Simulation summary

| crystal | theory | remark | harmonic Allen-Feldman heat conductivity at 300 K [W/mK] | coefficient of thermal diffusivity at 300 K [mm²/s] |
|---|---|---|---|---|
| a-Te-As (17 at.% As, balance Te) | r2SCAN+rVV10 | a learned potential made the glass; this method failed its lab check; its conductivities tend to be low | 0.132 | 0.115 |
| amorphous hafnium tantalum yttrium silicon oxide (Ta/(Hf+Ta+Y+Si) = 0.19, Y/(Hf+Ta+Y+Si) = 0.12, Si/(Hf+Ta+Y+Si) = 0.06) | r2SCAN+rVV10 | a learned potential made the glass; this method failed its lab check; its conductivities tend to be low | 0.787 | 0.321 |
| amorphous Sb34As13Se53 | r2SCAN+rVV10 | a learned potential made the glass; this method failed its lab check; its conductivities tend to be low | 0.166 | 0.125 |
| amorphous C42B33H25 at 2.004 g/cm³ | r2SCAN+rVV10 | a learned potential made the glass; this method failed its lab check; its conductivities tend to be low | 1.28 | 0.603 |
| amorphous aluminum potassium silicon strontium oxide (K/(Al+K+Si+Sr) = 0.25, Si/(Al+K+Si+Sr) = 0.16, Sr/(Al+K+Si+Sr) = 0.05) | r2SCAN+rVV10 | a learned potential made the glass; this method failed its lab check; its conductivities tend to be low | 0.758 | 0.404 |
| amorphous lanthanum yttrium aluminum oxide (La0.73Y0.18Al0.09O1.5) | r2SCAN+rVV10 | a learned potential made the glass; this method failed its lab check; its conductivities tend to be low | 0.742 | 0.348 |
| amorphous silicon lithium aluminum oxide (Li/(Si+Li+Al) = 0.3, Al/(Si+Li+Al) = 0.16) | r2SCAN+rVV10 | a learned potential made the glass; this method failed its lab check; its conductivities tend to be low | 1.02 | 0.495 |
| amorphous silicon sodium phosphorus oxide (Na/(Si+Na+P) = 0.27, P/(Si+Na+P) = 0.09) | r2SCAN+rVV10 | a learned potential made the glass; this method failed its lab check; its conductivities tend to be low | 0.766 | 0.419 |
| a-Te-Ge-Sb (23 at.% Ge and 23 at.% Sb, balance Te) | r2SCAN+rVV10 | a learned potential made the glass; this method failed its lab check; its conductivities tend to be low | 0.168 | 0.137 |
| amorphous As35Te53S12 | r2SCAN+rVV10 | a learned potential made the glass; this method failed its lab check; its conductivities tend to be low | 0.131 | 0.106 |